SCAN predicts that intermetallic Pt3Cd (space group Pm-3m) (at the lattice parameters of Pt3Ag) (remark: doubtful) has a mean Fermi velocity ⟨vF⟩ of 4.384 10⁵ m/s. QSGW predicts that the sodium lithium niobium oxide NaLiNb2O4 (space group P-3m1) (1/1 SL) has a computed band-gap energy of 2.76 eV.